formula  symmetry  method  formation energy [eV atom⁻¹]
MgZn2Te3  Imm2  r2SCAN  -0.72
Sc3AsS2  Immm  r2SCAN  -1.95
K$_2$SiSe$_3$  P-1  r2SCAN+rVV10  -1.13
YGd$_3$O$_6$  Ia-3  r2SCAN  -3.76